{"compound": "FeCo2Ni", "space_group": "P2/m", "method": "PBEsol+DMFT", "largest persistent d-electron local moment in the paramagnet [Bohr magnetons]": 1.980, "maximum short-time (τ = 0) d-shell moment [Bohr magnetons]": 2.450}
{"compound": "hexagonal SrIr3Zn2", "space_group": "P6/mmm", "method": "PBEsol", "computed bandgap energy [eV]": 0.00}
{"compound": "TeSeO4", "space_group": "Ima2", "system": "-3% biaxial strain in the (100) plane", "method": "DD-r2SCANH", "computed bandgap energy [eV]": 4.53}
{"compound": "orthorhombic Hf6MoCo5", "space_group": "Immm", "method": "r²SCAN", "ρ_calc [g/cm3]": 12.54, "⟨d_NN⟩ [Å]": 2.738, "lattice constant a [Å]": 4.505, "b-axis length [Å]": 6.356, "lattice constant c [Å]": 13.52, "avg. NN distance at the Hf site (14 neighbors) [Å]": 2.939}
{"compound": "tetragonal NbW4V5", "space_group": "P4/mmm", "method": "PET-OMat-S (machine-learned potential)", "elastic stiffness constant C44 [GPa]": 27.41, "VRH Poisson's ratio": 0.409, "longitudinal acoustic velocity (polycrystalline average) [km s⁻¹]": 4.759, "transverse sound velocity v_t of the polycrystalline aggregate [km s⁻¹]": 1.867, "elastic Debye temperature θ_D [K]": 256.0}
{"compound": "trigonal InGa4AlN6", "space_group": "P3", "system": "-0.5% uniaxial strain along [0001]", "method": "PET-OMAD-S (machine-learned potential)", "cell volume per atom [Å3/atom]": 11.8}
{"compound": "rhombohedral P2S2Se", "space_group": "R-3m", "method": "r2SCAN+D3(BJ)", "elastic stiffness constant C13 [GPa]": 15.52, "elastic stiffness constant C33 [GPa]": 46.41, "elastic stiffness constant C44 [GPa]": 16.82, "VRH Poisson's ratio": 0.270}
{"compound": "rhombohedral ScZn3AlO6", "space_group": "R3m", "method": "MACE-MPA-0 (machine-learned potential)", "E_f [eV atom⁻¹]": -2.39}
{"compound": "orthorhombic Zr3Ni4Ge4", "space_group": "Immm", "system": "+2.4% biaxial strain in the (001) plane", "method": "SOGGA", "computed bandgap energy [eV]": 0.00}
{"compound": "rhombohedral SnGe6Se3Te4", "space_group": "R3m", "system": "+1.5% biaxial strain in the (0001) plane", "method": "HSE06", "computed lowest direct bandgap [eV]": 0.620}
{"compound": "orthorhombic MgHgTe2", "space_group": "Pmn21", "system": "+1.5% uniaxial strain along [010]", "method": "PBEsol", "cell volume per atom [Å3/atom]": 34.1}
{"compound": "orthorhombic MnRu", "space_group": "Imma", "method": "PBEsol+SOC", "magnetic moment [Bohr magnetons per atom]": 1.64}